Computed values

* Sr2TeSe2 [I4/mmm], at 3 GPa: hybrid DFT (HSE06) effective mass of electrons 0.32 m₀
* NbReSe4 [Pm]: vdW-DF (remark: doubtful) effective mass of electrons 2.29 m₀
* MgCd5Se6 [C222]: DFT (LDA) effective mass of electrons 0.07 m₀
* C5H5FBrN [P21/m], at 3 GPa: r2SCAN+D4 effective mass of electrons 1.55 m₀
* C10H8Cl2F2N2Pt [P-1], at 1.5 GPa: HISS effective mass of electrons 2.20 m₀
* KMgIrCl6 [P312], on the lattice of RbMgIrCl6: optB88-vdW (remark: doubtful) effective mass of electrons 3.42 m₀
* HfZrPdS6 [P1], -1% biaxial strain in the (010) plane: WC (remark: doubtful) effective mass of electrons 0.54 m₀
* Nb2MoO8 [Cmm2], (001) plane strained biaxially by +3%: DFT-PBEsol effective mass of electrons 0.73 m₀
* Rb2MnBr4 [Fmmm], +2% strain along [001], no Poisson relaxation: DFT (r2SCAN) (remark: doubtful) effective mass of electrons 4.49 m₀
* C2H9N4O4As [Cc]: rVV10 effective mass of electrons 1.86 m₀
* PbHfSe3 [Amm2]: SCAN effective mass of electrons 0.58 m₀
* UBi2O6 [P-3m1], +3% biaxial strain in the (0001) plane, other dimensions held: PBEsol+SOC (remark: doubtful) effective mass of electrons 8.76 m₀
* Cs2TlAlCl6 [Fm-3m]: DFT (r2SCAN) effective mass of electrons 0.46 m₀
* C7H8N4Te [P21]: r2SCAN+D3(BJ) (remark: doubtful) effective mass of electrons 4.57 m₀
* Mg6STe5 [P3m1]: DFT (LDA) effective mass of electrons 0.24 m₀
* Ba8Te3SeH8 [C2/m]: N12 effective mass of electrons 0.45 m₀
* cesium tetrachloromanganate(II) [I4/mmm]: hybrid DFT (HSE06) (remark: not the ground state; doubtful: the result may have an error that comes from the set-up or the analysis) effective mass of electrons 0.60 m₀
* fluorine [R-3m], at 2 GPa: HSE06+D3 (remark: doubtful: two programs disagree under rVV10) effective mass of electrons 1.38 m₀
* C10H4F3NO2S [P21/c], at 8 GPa: DFT (LDA) (remark: doubtful) effective mass of electrons 7.57 m₀
* Rb2TaSBr5 [I4mm]: hybrid DFT (HSE06) (remark: doubtful) effective mass of electrons 1.37 m₀
* POI3 [Pmn21]: rev-vdW-DF2 effective mass of electrons 1.32 m₀
* Fr4K2ICl5 [P-3m1], at 4 GPa: SCAN+rVV10 effective mass of electrons 0.40 m₀
* Sb2SeS2, sheet: DFT-PBEsol effective mass of electrons 0.19 m₀
* ilmenite-type magnesium metagermanate [R-3], +1% strain along [0001], no Poisson relaxation: hybrid DFT (HSE06) effective mass of electrons 0.35 m₀
* ordered Ga0.5Al0.5N [Cm], (100) plane strained biaxially by +0.75%: DFT (r2SCAN) effective mass of electrons 0.25 m₀
* KCN5O2 [Cc], (001) plane strained biaxially by -1%: hybrid DFT (HSE06) (remark: doubtful) effective mass of electrons 5.72 m₀
* Sr2Sc2O5 [P4/mmm], uniaxial strain ε = -1% along [100]: vdW-DF2 effective mass of electrons 0.79 m₀
* C14H12F12I2N2 [P-1], at 6 GPa: optB88-vdW (remark: doubtful) effective mass of electrons 5.32 m₀
* Hf2NbVO8F2 [Cm], at 4 GPa: DFT (r2SCAN) (remark: doubtful) effective mass of electrons 2.12 m₀
* molybdenum ditelluride [P-6m2], at 2 GPa: hybrid DFT (HSE06) effective mass of electrons 0.47 m₀
* K5AgAs2 [R-3m]: hybrid DFT (HSE06) effective mass of electrons 0.20 m₀
* ordered Mg0.5Zn0.5O [P3m1], uniaxial strain ε = -3% along [11-20]: rSCAN effective mass of electrons 0.28 m₀